DFT results

Sb₂SeTe₂, nanosheet, under an in-plane biaxial strain of +1.5%; DFT (PBEsol) (remark: doubtful); IP 5.57 eV
Al₆Co₂Pt (P4/mmm), pressurized to 4 GPa; DFT (PBE); lattice parameter a 4.147 Å; unit-cell edge length c 8.078 Å; calculated density 5.676 g/cm3; mean nearest-neighbor separation 2.451 Å
TiZr₂HfO₈ (Amm2); r2SCAN meta-GGA (remark: doubtful); direction-averaged hole mass m_h (harmonic mean) 1.714 mₑ
FeCl₃ (Pm3̄m), pressurized to 4 GPa; DFT (PBEsol); highest spin moment of any atom 3.459 Bohr magnetons [observed: FeCl3 (rhombohedral) at ambient pressure: ordered moment = 4.3 μB (for Fe, neutron diffraction)]
CuSnO2 (P4mm); PBE+D3(BJ); calculated density 5.895 g/cm3; mean nearest-neighbor separation 2.034 Å; lattice parameter a 3.858 Å; unit-cell edge length c 4.056 Å; mean distance between the copper site and the 4 closest atoms 1.959 Å
NiCoNa₂O₄ (P3̄m1), biaxially strained by +0.8% in the (0001) plane; CHGNet 0.3.0 (machine-learned potential); E_strained − E_unstrained 0.744 meV/atom; mean biaxial stress (tension positive) 1.494 GPa
ZrSiC2 (P63mc), -0.75% biaxial strain in the (0001) plane; GLLB-SC; effective mass of electrons 0.56 mₑ
FeAuB8 (C2/m); DFT (PBEsol) (remark: doubtful); atomic volume 8.2 A^3/atom
CrFeB8 (C2/m); r2SCAN meta-GGA (remark: doubtful: it includes the strain energy of another functional's geometry); ΔE_f -0.16 eV/atom
W₂S₃Se (Pmc2₁); MACE-MPA-0+D3(BJ) (machine-learned potential); E − E(Pmm2 ordering) -1.415 meV/atom
WO3 (P4/nmm), +1.6% biaxial strain in the (001) plane, other dimensions held; DFT-LDA (remark: without LO-TO splitting); highest Γ-point phonon frequency 993 1/cm
HgZnSeTe (R3m); HSE06 hybrid DFT; calculated smallest valence-to-conduction band gap at the same k-point 0.271 eV